Simulation summary

At the r2SCAN level, Cu6 Pd12 Ta1 in R-3 shows a ρλ along the worst axis of 23.4 ×10⁻¹⁶ Ω m². At the r2SCAN level, Ga3 Ge2 Pd1 Sc1 Y2 in Amm2 shows a ρλ along the worst axis of 22.8 ×10⁻¹⁶ Ω m². At the r2SCAN level, Ag2 Pd1 Zn5 in I4/mmm shows a ρλ along the worst axis of 10.5 ×10⁻¹⁶ Ω m². At the r2SCAN+rVV10 level, Ba1 Cu1 Te3 V1 in Cmcm shows a ρλ along the worst axis of 222 ×10⁻¹⁶ Ω m² and a spin polarization of the current of 25 %.